{"compound": "trigonal Sr2TeI2", "space_group": "P-3m1", "method": "LDA", "theoretical smallest direct gap [eV]": 3.023}
{"compound": "B3PAsSb", "space_group": "Cm", "system": "+1.6% uniaxial strain along [100]", "method": "GLLB-SC", "theoretical smallest direct gap [eV]": 1.285}
{"compound": "beta-hafnium molybdate", "method": "HSE06", "theoretical smallest direct gap [eV]": 4.554}
{"compound": "monoclinic ScAg3As2O8", "space_group": "C2/m", "system": "+3% uniaxial strain along [010]", "method": "HSE06", "theoretical smallest direct gap [eV]": 2.868}